[DFT (PBE)] Hf3S5Te, Sb substituting for Te in a sheet, 1 in 4: substitution energy = 2.07 eV
[DFT (PBE)] TiSe2 (titanium(IV) selenide), point defect Zr_Ti in a sheet, sublattice concentration 1/12: substitution energy = -0.56 eV
[DFT (r2SCAN)] Hf3CN2 in P-3m1, point defect S_N, sublattice concentration 1/8 (remark: doubtful): substitution energy = 2.81 eV
[r²SCAN+rVV10] Ga4Al3As7 in R3m, point defect Si_Al (site 2 of 3), sublattice concentration 1/9 (remark: doubtful: it includes the strain energy of another functional's geometry): substitution energy = 2.16 eV
[MACE-MPA-0 (machine-learned potential)] Ge (germanium), point defect B_Ge, sublattice concentration 1/32: substitution energy = 1.06 eV
[PET-OMat-S (machine-learned potential)] rh-diindium trioxide, point defect Ge_In, sublattice concentration 1/12: substitution energy = 0.84 eV
[AM05] LaIn3 in Pm-3m, point defect Ba_La, sublattice concentration 1/8 (remark: doubtful: it includes the strain energy of another functional's geometry): substitution energy = 1.24 eV
[DFT (PBEsol)] InAlSb2 in P-4m2, point defect Ga_Al, -2.25% (001) epitaxial strain, dopant fraction 1/8: substitution energy = 0.02 eV
[DFT (r2SCAN)] Si5C in I-4m2, point defect N_C, sublattice concentration 1/5 (remark: doubtful: it includes the strain energy of another functional's geometry): substitution energy = -0.19 eV
[DFT (PBE)] Sc3AlN4 in Cmmm, point defect S_N (next to 1 Al and 5 Sc), sublattice concentration 1/16 (remark: doubtful: it includes the strain energy of another functional's geometry): substitution energy = 1.70 eV
[DFT (PBEsol)] MgZn3O4 in P3m1, Ga substituting for Zn (site 2 of 3), under -2% of biaxial strain in the (0001) plane, 1 in 12: substitution energy = -0.20 eV
[DFT (r2SCAN)] wurtzite cadmium(II) telluride, point defect Cl_Te, sublattice concentration 1/18 (remark: doubtful: it includes the strain energy of another functional's geometry): substitution energy = 0.48 eV
[DFT (PBEsol)] WMoAl10 in P312, point defect Ga_Al (site 5 of 5), sublattice concentration 1/30 (remark: doubtful: it includes the strain energy of another functional's geometry): substitution energy = 0.16 eV
[DFT (PBE)] HfNi2Si2 in I4/mmm, Ga substituting for Si, 1 in 10 (remark: doubtful: it includes the strain energy of another functional's geometry): substitution energy = 0.98 eV
[DFT (PBE)] 1T-tantalum disulphide, point defect Br_S, sublattice concentration 1/18 (remark: doubtful: it includes the strain energy of another functional's geometry): substitution energy = -0.14 eV
[PW91] Ge3Si5 in P1, point defect Ga_Ge (site 1 of 3), sublattice concentration 1/12 (remark: doubtful: it includes the strain energy of another functional's geometry): substitution energy = 0.43 eV
[r²SCAN+rVV10] AgO4I in I-42m, point defect Se_I, sublattice concentration 1/4 (remark: doubtful: it includes the strain energy of another functional's geometry): substitution energy = -1.32 eV
[DFT (PBEsol)] rock-salt CsCl in Fm-3m, S substituting for Cl, 1 in 16: substitution energy = 3.52 eV
[PET-OMAD-S (machine-learned potential)] InGaAl3As5 in R3m, point defect Zn_Al (site 3 of 3), sublattice concentration 1/12: substitution energy = 0.81 eV
[BLYP] Li2ZrWO6 in R3, Mo substituting for W, 1 in 4 (remark: doubtful: it includes the strain energy of another functional's geometry): substitution energy = 1.23 eV
[PET-MAD-S 1.6 (machine-learned potential)] TaSiC2 in R3m, point defect P_C (next to 3 Si and 1 Ta), sublattice concentration 1/14: substitution energy = 0.17 eV
[rev-vdW-DF2] rock salt caesium fluoride in Fm-3m, point defect Rb_Cs, sublattice concentration 1/16 (remark: doubtful: it includes the strain energy of another functional's geometry): substitution energy = 0.03 eV
[PET-OMat-S (machine-learned potential)] RuCoNi2Si8 in P2/m, point defect Cu_Ni (site 2 of 2), sublattice concentration 1/4: substitution energy = 1.38 eV
[DFT (PBEsol)] TaNbMo4P6 in Cm, point defect Sb_P (site 2 of 3), sublattice concentration 1/12: substitution energy = 2.65 eV